Simulation summary

1. Mo(111) slab with a single As-for-Mo substitution at 0.7 Å depth: BEEF-vdW on rescaled rev-vdW-DF2 geometries (remark: the same calculation in rev-vdW-DF2 missed its lab check on pure metals) substitution energy (As taken from gaseous AsH3 minus 3/2 H2, Mo returned to solid Mo) -1.72 eV, segregation energy (from the like site 5.2 Å deep, negative if this site is favored) -1.73 eV
2. Ti_Ni defect at a site 5.2 Å under the (100) surface of ferromagnetically ordered Ni: rev-vdW-DF2 (remark: this method missed its lab check on pure metals) substitution energy (Ti taken from solid Ti, Ni returned to ferromagnetic solid Ni) -1.58 eV
3. Ge in place of one Sc atom 4.9 Å below the Al/Sc-terminated Al3Sc(111) surface: RPBE on rescaled rev-vdW-DF2 geometries (remark: the same calculation in rev-vdW-DF2 missed its lab check on pure metals) substitution energy (Ge taken from solid Ge, Sc returned to solid Sc) 2.83 eV
4. single P-for-Al substitution in the uppermost atomic plane of Al(111): RPBE on rescaled rev-vdW-DF2 geometries (remark: the same calculation in rev-vdW-DF2 missed its lab check on pure metals) substitution energy (P taken from gaseous PH3 minus 3/2 H2, Al returned to solid Al) 0.23 eV, segregation energy (from the like site 4.7 Å deep, negative if this site is favored) -0.40 eV
5. substitutional Sc on one Si site 4.4 Å below the Si-terminated C54-TiSi2(111) surface, axis convention a < b < c: rev-vdW-DF2 (remark: this method missed its lab check on pure metals; the clean surface is partly reconstructed) substitution energy (Sc taken from solid Sc, Si returned to solid Si) 0.92 eV
6. single Ag-for-Ir substitution in the uppermost atomic plane of Ir(111): BEEF-vdW on rescaled rev-vdW-DF2 geometries (remark: the same calculation in rev-vdW-DF2 missed its lab check on pure metals) substitution energy (Ag taken from solid Ag, Ir returned to solid Ir) 0.19 eV, segregation energy (from the like site 4.4 Å deep, negative if this site is favored) -1.45 eV
7. substitutional Si at a lattice site 2.3 Å below the stepped Ru(10-15) surface: BEEF-vdW on rescaled rev-vdW-DF2 geometries (remark: the same calculation in rev-vdW-DF2 missed its lab check on pure metals) substitution energy (Si taken from solid Si, Ru returned to solid Ru) -0.94 eV, segregation energy (from the like site 3.9 Å deep, negative if this site is favored) -0.48 eV
8. Mo substituting for Ta in amorphous Ir45Ta55, averaged over sites: DFT-r2SCAN (remark: not checked against measurements; a learned potential made the glass; only 2 sites gave a value) substitution energy (against bulk Mo and bulk Ta) 0.21 eV
9. Ga in place of one Si atom 0.6 Å below the Si-terminated hexagonal MoSi2(10-11) surface: RPBE on rescaled rev-vdW-DF2 geometries (remark: the same calculation in rev-vdW-DF2 missed its lab check on pure metals) substitution energy (Ga taken from gaseous GaH3 minus 3/2 H2, Si returned to solid Si) -1.16 eV, segregation energy (from the like site 4.5 Å deep, negative if this site is favored) -0.58 eV
10. W(110) slab with a single Cu-for-W substitution at 4.4 Å depth: r2SCAN+rVV10 on rescaled rev-vdW-DF2 geometries (remark: the same calculation in rev-vdW-DF2 missed its lab check on pure metals) substitution energy (Cu taken from solid Cu, W returned to solid W) 1.62 eV
11. Ge in place of one Si atom 4.2 Å below the Ru/Si-terminated CsCl-type RuSi(110) surface: BEEF-vdW on rescaled rev-vdW-DF2 geometries (remark: the same calculation in rev-vdW-DF2 missed its lab check on pure metals) substitution energy (Ge taken from solid Ge, Si returned to solid Si) 0.96 eV
12. Zr substituting for one Al atom at a depth of 2.8 Å in Al-terminated RuAl(100): rev-vdW-DF2 (remark: this method missed its lab check on pure metals) substitution energy (Zr taken from solid Zr, Al returned to solid Al) -0.01 eV, segregation energy (from the like site 5.8 Å deep, negative if this site is favored) 0.12 eV
13. single Hf-for-Cu substitution in the uppermost atomic plane of Cu(110): r2SCAN+rVV10 on rescaled rev-vdW-DF2 geometries (remark: the same calculation in rev-vdW-DF2 missed its lab check on pure metals) substitution energy (Hf taken from solid Hf, Cu returned to solid Cu) 0.45 eV, segregation energy (from the like site 3.7 Å deep, negative if this site is favored) -0.01 eV
14. one Mo atom filling a single Ni vacancy 0.3 Å beneath the Ni/Si-terminated (111) facet of NiSi, lattice parameters b < a < c, Mo moves off the lattice site on relaxation: r2SCAN+rVV10 on rescaled rev-vdW-DF2 geometries (remark: the same calculation in rev-vdW-DF2 missed its lab check on pure metals) substitution energy (Mo taken from solid Mo, Ni returned to ferromagnetic solid Ni) 1.31 eV, segregation energy (from the like site 4.0 Å deep, negative if this site is favored) -0.21 eV
15. Cu substituting for one Ni atom at a depth of 2.1 Å in Al/Ni-terminated NiAl(110): rev-vdW-DF2 (remark: this method missed its lab check on pure metals) substitution energy (Cu taken from solid Cu, Ni returned to ferromagnetic solid Ni) 0.77 eV, segregation energy (from the like site 4.2 Å deep, negative if this site is favored) -0.08 eV
16. F substituting for one Si atom at a depth of 4.2 Å in Si-terminated TaSi2(10-12): RPBE on rescaled rev-vdW-DF2 geometries (remark: the same calculation in rev-vdW-DF2 missed its lab check on pure metals) substitution energy (F taken from gaseous HF minus ½ H2, Si returned to solid Si) 3.38 eV
17. Pt(111) slab with a single In-for-Pt substitution at 4.6 Å depth: rev-vdW-DF2 (remark: this method missed its lab check on pure metals) substitution energy (In taken from gaseous InH3 minus 3/2 H2, Pt returned to solid Pt) -3.43 eV
18. Ag substituting for one Si atom at a depth of 4.5 Å in Si-terminated IrSi(011), unit cell with b < a < c: rev-vdW-DF2 (remark: this method missed its lab check on pure metals; a whole plane shifted sideways, so it may depend on the slab's size) substitution energy (Ag taken from solid Ag, Si returned to solid Si) 3.51 eV
19. O substituting for one Rh atom at a depth of 4.3 Å in Al/Rh-terminated RhAl(110), off-site relaxation of O: RPBE on rescaled rev-vdW-DF2 geometries (remark: the same calculation in rev-vdW-DF2 missed its lab check on pure metals; run without spin, though it may be magnetic) substitution energy (O taken from gaseous H2O minus H2, Rh returned to solid Rh) 3.23 eV
20. Si_Al in CuAl2(001) (θ phase, Al termination, depth 4.7 Å): BEEF-vdW on rescaled rev-vdW-DF2 geometries (remark: the same calculation in rev-vdW-DF2 missed its lab check on pure metals) substitution energy (Si taken from solid Si, Al returned to solid Al) 0.56 eV
21. H substituting for one Si atom at a depth of 3.0 Å in Co/Si-terminated CoSi(100), H sits at the side of the vacancy, whose formation is included: r2SCAN+rVV10 on rescaled rev-vdW-DF2 geometries (remark: the same calculation in rev-vdW-DF2 missed its lab check on pure metals; the slab may have a lower magnetic state; the clean slab may be magnetic) substitution energy (H taken from gaseous ½ H2, Si returned to solid Si) 2.17 eV
22. single Ti-for-Nb substitution in the uppermost atomic plane of Nb(110): RPBE on rescaled rev-vdW-DF2 geometries (remark: the same calculation in rev-vdW-DF2 missed its lab check on pure metals) substitution energy (Ti taken from solid Ti, Nb returned to solid Nb) -0.07 eV, segregation energy (from the like site 4.6 Å deep, negative if this site is favored) -0.15 eV
23. Rh(110) slab with a single C-for-Rh substitution at 1.2 Å depth, off-site relaxation of C: BEEF-vdW on rescaled rev-vdW-DF2 geometries (remark: the same calculation in rev-vdW-DF2 missed its lab check on pure metals) substitution energy (C taken from gaseous CH4 minus 2 H2, Rh returned to solid Rh) 2.45 eV, segregation energy (from the like site 5.2 Å deep, negative if this site is favored) -0.87 eV
24. one iodine atom incorporated on the aluminum sublattice in the outermost plane of the aluminum-terminated (110) face of Al3Ti, off-site relaxation of I: r2SCAN+rVV10 on rescaled rev-vdW-DF2 geometries (remark: the same calculation in rev-vdW-DF2 missed its lab check on pure metals) substitution energy (I taken from gaseous HI minus ½ H2, Al returned to solid Al) -0.56 eV, segregation energy (from the like site 5.4 Å deep, negative if this site is favored) -2.64 eV